formula & system & theory & remark & result \\
\hline
breaking of the Si-O bond in a cluster model of SiGe, SiH₂(GeH₃)-OH, by HF with H₃O⁺ participation in the aqueous phase & 3 further explicit waters, etchant at 1 mol/L, its parts already together, associative path & ωB97M-V/SMD//B3LYP-D4 & this method missed its lab check & free energy of the pre-reaction complex with respect to the isolated reactants at 25 °C 25.1 kJ/mol; free energy of activation from the separated reactants to the first transition state at 25 °C (Si–F bond formation with 3 hydrogen transfers) 45.9 kJ/mol; ΔG(INT) vs. separated reactants (adduct, 25 °C) 1.5 kJ/mol; G_rel of the product complex (25 °C, reference: infinitely separated reactants) -3.4 kJ/mol \\
oxidation of the Ge–Si bond in the SiGe cluster model Ge(OH)F₂-SiH₃ by H₂O₂ in aqueous solution & 3 further explicit waters, etchant at 1 mol/L, multistep oxidation & PBE0-D3(BJ)/SMD//B3LYP-D4 & this method missed its lab check & free energy of the pre-reaction complex with respect to the isolated reactants at 25 °C 20.1 kJ/mol; Gibbs energy of the first intermediate relative to the separated reactants (with the bond broken and nothing in its place, 25 °C) -17.6 kJ/mol; G(INT2) − G(separated reactants) at 25 °C (bond cleaved, no new bond in its place) -27.8 kJ/mol; Gibbs energy of the third transition state relative to the separated reactants (Si-O forms, Si-O breaks and 2 H transfers, 25 °C) 31.2 kJ/mol; Gibbs energy of the third intermediate relative to the separated reactants, with the bond broken and nothing in its place, 25 °C -26.3 kJ/mol; G(TS4) − G(separated reactants) at 25 °C (TS4 involving 2 H transfers) -25.7 kJ/mol \\